Relaxed structures from a DFT study of anatase TiO2 with 1 La for Ti and 1 Cl for O in 16 formula units; lowest arrangement found, stress-free

They can include metastable forms, forms that only their symmetry keeps from distorting, and reference structures, such as a clean host or a free molecule. Many lattices were held, and may come from another functional. Learned potentials proposed many of the starting structures, and made any amorphous part.

A crystal, started in the anatase structure (1 Cl, 1 La, 31 O and 15 Ti atoms), loosely relaxed in PBEsol with the lattice free:
48
Lattice="7.601 -0.0232 0.0454 -0.0233 7.6248 0.092 0.0558 0.1124 10.0692" pbc="T T T"
Ti -0.007 3.789 0.121
Ti 3.841 3.835 0.124
Ti 3.827 7.583 0.125
O 0.096 1.871 0.377
O 3.738 1.904 0.424
O 0.002 5.677 0.54
O 3.835 5.724 0.573
O 0.044 3.774 2.124
O 3.723 3.823 2.092
O 7.487 7.508 2.062
O 3.848 7.579 2.137
Ti 7.504 1.751 2.33
Ti 3.848 1.89 2.332
Ti 0.015 5.674 2.539
O 1.889 1.654 2.621
O 5.676 1.927 2.644
Ti 3.751 5.708 2.573
O 1.885 5.75 3.025
O 5.693 5.621 3.098
O 0.038 1.413 4.174
O 3.627 2.084 4.289
Ti 1.859 1.608 4.455
O 3.74 5.832 4.598
O 0.018 6.055 4.555
Ti 5.737 5.933 5.01
La 5.724 2.177 5.135
Ti 1.93 5.994 5.137
Cl 1.175 3.632 5.343
O 2.028 0.141 5.596
O 5.747 4.373 5.923
O 5.604 7.519 5.934
O 2.003 5.63 6.982
O 5.796 2.034 7.449
O 2.066 2.06 7.526
Ti 2.01 0.304 7.716
Ti 5.779 0.243 7.769
Ti 1.982 3.928 7.905
Ti 5.794 4.189 7.908
O 5.835 5.892 7.987
O 0.133 0.11 8.062
O 0.095 3.947 8.239
O 3.872 3.989 8.236
O 3.844 7.686 8.232
O 5.782 0.194 9.762
O 1.975 4.019 9.781
O 1.96 7.671 9.762
O 5.771 3.871 9.914
Ti 0.068 7.656 10.122

A crystal, started in the anatase structure (1 Cl, 1 La, 31 O and 15 Ti atoms), loosely relaxed in PBEsol with the lattice free:
48
Lattice="7.7331 -0.0008 0.0016 -0.0005 7.486 -0.0219 0.0023 -0.0243 9.9192" pbc="T T T"
Ti 0.001 3.737 0.009
La 3.866 3.612 0.061
O 0.001 1.864 0.462
O 0 5.662 0.461
O 3.871 1.424 0.733
O 3.869 5.846 0.754
O 0.007 0.021 2.021
O 0.005 3.742 1.984
O 3.872 3.697 2.32
Ti 0.005 5.64 2.484
Ti 0.005 1.848 2.562
Ti 3.872 1.649 2.714
Ti 3.872 5.498 2.719
O 3.87 7.416 2.818
O 1.911 1.867 2.987
O 5.833 1.864 2.988
O 1.9 5.568 2.967
O 5.843 5.57 2.969
O 0.005 1.789 4.528
O 0.004 5.774 4.457
O 3.872 2.005 4.644
O 3.874 5.496 4.65
Ti 1.944 1.879 4.913
Ti 5.794 1.879 4.915
Ti 1.876 5.668 4.892
Ti 5.851 5.667 4.895
O 1.726 3.761 5.315
O 6.018 3.759 5.317
O 1.997 0.02 5.387
O 5.749 0.02 5.389
O 1.548 5.663 6.907
O 6.193 5.662 6.908
O 2.114 1.898 6.956
O 5.626 1.897 6.958
Ti 1.635 3.731 7.245
Ti 6.105 3.725 7.246
Cl 3.87 4.402 7.336
Ti 1.89 0.013 7.41
Ti 5.865 0.009 7.412
O 0.004 3.183 7.709
O 3.869 7.35 7.777
O 0.005 0.237 7.855
O 1.721 3.896 9.214
O 6.018 3.894 9.216
O 1.912 7.41 9.34
O 5.829 7.407 9.34
Ti 3.87 7.334 9.697
Ti 0.005 -0.008 9.864

A crystal, started in the anatase structure (1 Cl, 1 La, 31 O and 15 Ti atoms), loosely relaxed in PBEsol with the lattice free:
48
Lattice="7.7373 0.0003 0.0025 0.0003 7.4858 0.0232 0.0024 0.024 9.9163" pbc="T T T"
Ti 7.727 3.749 0.043
La 3.862 3.872 0.095
O 7.729 1.822 0.496
O 7.723 5.621 0.498
O 3.86 1.638 0.787
O 3.864 6.06 0.767
O 7.718 3.742 2.018
O 7.725 7.462 2.056
O 3.854 3.787 2.353
Ti 7.722 1.843 2.516
Ti 7.716 5.636 2.596
Ti 3.852 5.834 2.748
Ti 3.851 1.985 2.751
O 3.843 0.067 2.852
O 1.88 1.918 2.998
O 5.826 1.909 3.003
O 1.891 5.614 3.018
O 5.816 5.622 3.023
O 7.722 1.708 4.491
O 7.727 5.694 4.564
O 3.87 1.987 4.683
O 3.858 5.477 4.677
Ti 1.82 1.815 4.923
Ti 5.8 1.817 4.928
Ti 1.892 5.607 4.94
Ti 5.746 5.6 4.954
O 1.712 3.721 5.347
O 6.008 3.724 5.349
O 1.983 7.464 5.417
O 5.737 7.46 5.425
O 1.537 1.82 6.942
O 6.182 1.82 6.938
O 2.099 5.586 6.984
O 5.615 5.583 6.995
Ti 1.628 3.753 7.278
Ti 6.099 3.753 7.277
Cl 3.861 3.081 7.368
Ti 1.892 7.469 7.441
Ti 5.87 7.471 7.445
O 7.731 4.297 7.745
O 3.855 0.131 7.807
O 7.732 7.245 7.889
O 1.714 3.593 9.247
O 6.012 3.585 9.247
O 1.902 0.072 9.372
O 5.821 0.079 9.369
Ti 3.859 0.15 9.727
Ti 7.73 7.493 9.897

A crystal, started in the anatase structure (1 Cl, 1 La, 31 O and 15 Ti atoms), relaxed in PBEsol with the lattice free:
48
Lattice="7.5508 0.0008 -0.001 -0.001 7.6707 -0.1626 0.0079 -0.2013 10.3705" pbc="T T T"
La 7.542 7.544 -0.079
O 3.768 2.104 0.011
O 7.546 2.207 0.717
O 3.769 5.168 0.708
O 7.545 5.254 0.734
Cl 3.787 7.63 1.637
O 7.548 7.49 2.224
O 3.771 3.554 2.615
Ti 3.773 5.33 2.599
Ti 7.549 5.725 2.7
Ti 7.551 2.018 2.794
O 0.005 3.716 2.861
Ti 3.775 1.891 3.133
O 1.935 5.649 3.071
O 5.615 5.642 3.071
O 1.889 1.707 3.274
O 5.663 1.716 3.275
O 3.775 5.588 4.685
O 7.55 5.734 4.671
O 7.552 1.763 4.852
O 3.776 1.837 4.959
Ti 1.905 5.622 5.055
Ti 5.643 5.622 5.054
Ti 1.811 1.802 5.269
Ti 5.741 1.803 5.268
O 1.842 3.738 5.55
O 5.709 3.738 5.55
O 1.921 7.555 5.456
O 5.629 7.555 5.454
O 1.902 5.673 7.052
O 5.649 5.674 7.051
O 1.774 1.87 7.194
O 5.779 1.87 7.193
Ti 1.825 -0.128 7.541
Ti 5.728 -0.127 7.54
Ti 1.847 3.773 7.529
Ti 5.705 3.774 7.529
O 3.776 0.28 7.824
O 3.776 3.855 7.944
O 7.552 -0.039 7.958
O 7.552 3.892 8.028
O 2.085 7.247 9.331
O 5.467 7.247 9.327
O 1.857 3.625 9.519
O 5.696 3.625 9.519
Ti 3.776 0.26 9.672
Ti 3.777 3.654 9.866
Ti 7.552 3.564 10.075

A crystal, started in the anatase structure (1 Cl, 1 La, 31 O and 15 Ti atoms), relaxed in r2SCAN+rVV10 with the lattice free:
48
Lattice="7.5487 0.0006 0.0611 -0.0025 7.6645 -0.1623 0.093 -0.2009 10.363" pbc="T T T"
La 7.428 7.53 -0.006
O 3.668 2.086 0.068
O 3.715 5.207 0.707
O 7.512 2.206 0.792
O 7.498 5.243 0.805
Cl 4.172 -0.033 1.845
O 7.562 7.485 2.307
O 3.731 3.559 2.587
Ti 3.808 5.333 2.606
Ti 0.056 5.718 2.709
Ti 0.097 2.024 2.789
O 0.233 3.716 2.872
Ti 3.834 1.907 3.136
O 5.681 5.533 3.114
O 2.008 5.74 3.076
O 1.979 1.612 3.268
O 5.745 1.848 3.324
O 3.822 5.564 4.703
O 0.053 5.741 4.675
O 0.074 1.739 4.845
O 3.833 1.86 4.966
Ti 1.956 5.62 5.069
Ti 5.683 5.607 5.093
Ti 1.878 1.792 5.284
Ti 5.805 1.806 5.295
O 1.988 7.549 5.485
O 5.656 7.554 5.472
O 1.887 3.734 5.554
O 5.779 3.733 5.602
O 1.963 5.667 7.066
O 5.666 5.67 7.081
O 1.802 1.872 7.203
O 5.827 1.868 7.234
Ti 1.889 3.772 7.544
Ti 1.863 -0.131 7.562
Ti 5.755 -0.12 7.57
Ti 5.748 3.771 7.576
O 3.792 0.296 7.869
O 7.582 -0.053 8.001
O 3.819 3.835 7.982
O 7.588 3.914 8.089
O 5.472 7.211 9.324
O 2.099 7.228 9.379
O 1.889 3.624 9.528
O 5.728 3.594 9.576
Ti 3.784 0.239 9.721
Ti 3.804 3.644 9.908
Ti 7.584 3.56 10.137

A crystal, started in the anatase structure (1 Cl, 1 La, 31 O and 15 Ti atoms), relaxed in LDA with the lattice free:
48
Lattice="7.5024 0.0068 0.1053 0.0026 7.5124 -0.0211 0.154 -0.0126 10.0764" pbc="T T T"
La 7.305 0.07 0.182
O 3.627 5.52 0.604
O 7.43 2.278 0.91
O 7.411 5.337 0.898
Cl 4.486 0.106 1.988
O 3.764 3.588 2.02
O 0.066 7.502 2.356
Ti 3.819 5.363 2.518
Ti 0.102 5.701 2.709
Ti 0.17 2.077 2.764
O 0.405 3.772 2.841
Ti 3.879 2.076 3.01
O 2.067 5.745 3.02
O 5.703 5.415 3.1
O 2.077 1.706 3.167
O 5.77 2.104 3.28
O 3.838 5.432 4.592
O 0.098 5.736 4.649
O 0.135 1.753 4.757
O 3.864 2.07 4.83
Ti 1.99 5.595 5.024
Ti 5.681 5.581 5.056
Ti 1.95 1.84 5.185
Ti 5.813 1.875 5.215
O 5.586 7.492 5.44
O 1.896 3.741 5.497
O 2.113 7.477 5.457
O 5.839 3.75 5.584
O 1.971 5.596 6.998
O 5.628 5.604 7.034
O 1.89 1.888 7.097
O 5.728 1.893 7.148
Ti 1.882 7.437 7.402
Ti 5.688 7.445 7.413
Ti 1.942 3.754 7.494
Ti 5.703 3.756 7.549
O 7.538 0.044 7.78
O 3.778 0.187 7.765
O 3.818 3.796 7.979
O 7.565 3.83 8.051
O 2.013 7.15 9.302
O 5.505 7.11 9.273
O 1.925 3.794 9.475
O 5.676 3.748 9.553
Ti 3.754 0.089 9.659
Ti 3.792 3.728 9.936
Ti 7.554 3.803 10.014
O 3.708 1.832 10.098
